Computed values

formula & symmetry & case & method & remark & result \\
\hline
Ag$_2$ZnF$_5$ & Cmcm & (110) facet, film 8.0 angstroms in thickness & HISS & - & electron affinity 7.78 eV \\
Mo2Ru5 & R-3m & (0001) surface, 15.5 Å film & EV93 & - & electron work function 4.10 eV \\
SrCaPd2Ag2 & Imm2 & - & PET-OMat-S (machine-learned potential) & - & Debye temperature derived from elastic moduli 224.8 K \\
GaAl$_4$PAs$_4$ & Cm & (010) facet, film 4.0 angstroms in thickness & HSE06 & - & electron affinity 3.45 eV \\
Ti$_4$Si$_2$CdSb$_5$ & Cm & two solute atoms far from each other & LDA & doubtful: it includes the strain energy of another functional's geometry & pairwise interaction energy ΔE$_{int}$ (positive = repulsive) -0.363 eV \\
Zr$_4$Ag$_3$ & I4/mmm & - & LDA & - & electronic DOS in a window of about ±0.2 eV centered on the Fermi energy 0.595 states/eV per atom \\
Cd$_5$ZnS$_3$Se$_3$ & R3 & $\mathrm{V_{Cd}}^{0}$ defect (site 1 of 3), cell size N$_{atoms}$ = 24 & PBEsol & doubtful & net spin magnetic moment per cell 0.499 μ_B; maximum local spin moment 0.107 μ_B \\
HfZrMoZn & P4mm & (110) facet, film 11.9 angstroms in thickness & HSE12+SOC & - & electron work function 4.32 eV \\
ZrZn$_3$ & P6$_3$/mmc & $\mathrm{V_{Zn}}^{0}$ defect, zinc-rich, 24 atoms/cell & mBEEF & doubtful: it includes the strain energy of another functional's geometry & formation energy 1.54 eV \\
YGa$_4$Al & Pmma & $\mathrm{Al_{Ga}}^{0}$ defect (next to 1 Al, 8 Ga and 3 Y), cell size N$_{atoms}$ = 48 & PBEsol & - & electronic DOS in a window of about ±0.4 eV centered on the Fermi energy 0.366 states/eV per atom \\
La$_3$PdGe$_3$ & Imm2 & $\mathrm{V_{Pd}}^{0}$ defect, supercell size: 35 atoms, reference: pure elements & r2SCAN & - & formation energy 1.73 eV \\
K$_2$TeBr$_4$I$_2$ & C2/m & (001) facet, film 12.9 angstroms in thickness & HSE06 & - & average nearest-neighbor distance 2.912 angstrom; slab thickness d between the centres of the outermost atoms 11.14 angstrom; shortest interatomic distance d$_{min}$ 2.709 angstrom \\